[r2SCAN-D4//ωB97X-D3(BJ)] the gas-phase dissociation C5F10O → (CF3)2CFC(O)CF2 + F, parent molecule: perfluoro(3-methyl-2-butanone) (remark: not checked against measurements): BDE at 0 K = 4.55 eV
[r2SCAN-D4//ωB97X-D3(BJ)] fragmentation of RhH into rhodium and hydrogen atoms in the vapor phase (remark: not checked against measurements; a ground state's spin is unsure; an atom's spin-orbit lowering may be too small): BDE at 0 K = 2.94 eV